First-principles data

According to transition-state theory on optB88-vdW//r2SCAN+rVV10 (no better than guessing on published processes), the initial uptake of bis(acetylacetonato)dicarbonylruthenium with no inhibitor on hydrogen-terminated silicon (100) (2×1, one hydrogen per dimer atom) compared to amorphous SiO2 with 4.1 OH groups per square nanometer (precursor pressure of 10 Pa) (remark: r2SCAN+rVV10 missed its lab check on sticking probabilities; first steps on ideal surfaces, not a film's selectivity; one patch of a glass that a learned potential made; the limits are for a further step that takes 1 s or no time; the slab has a lower form; this approach missed its lab check on selectivity; uptake on H-terminated Si may be too low; uptake on SiO2 is rough) has a lower bound of the common logarithm of the H-terminated Si to SiO2 uptake-rate ratio at T = 150 °C of -14.7 and an upper limit on the base-10 logarithm of the ratio of precursor uptake rates on hydrogen-passivated silicon versus SiO2 at 150 °C of -7.1.